[DD-RSH-CAM] normal spinel MgAl2O4, Al-site Ce (CeAl) (remark: not checked against measurements): zero-phonon transition energy for hole capture by the q = 0 defect = 5.20 eV, reorganization energy for hole capture by the q = 0 defect = 1.41 eV, average phonon energy ⟨ħω⟩ for hole trapping at a defect of charge 0 = 81 meV, lower bound on the Huang–Rhys factor S for hole capture in charge state 0 = 17.4, classical hole capture barrier from the configuration coordinate diagram (initial charge 0) = 2.56 eV, vertical emission energy for radiative hole capture by the 0 state = 3.79 eV
[HSE06] ordered Ga0.875Al0.125As [No. 216], Ga-site Cr (CrGa), ordered compound, not a random alloy, Wyckoff site 4a, 4 × As at d_avg = 2.46 Å (remark: this method missed its lab check on levels): zero-phonon transition energy for electron capture by the q = 0 defect = 0.82 eV, lattice reorganization energy λ (e⁻ capture, initial q = 0) = 0.12 eV, average phonon energy ⟨ħω⟩ for electron trapping at a defect of charge 0 = 24 meV, Huang–Rhys factor (lower bound) for electron capture in the 0 charge state = 5.1, classical nonradiative multiphonon (NMP) barrier for electron capture in charge state 0 = 0.97 eV, PL band maximum ħω_max for radiative capture of a CBM electron in charge state 0 = 0.69 eV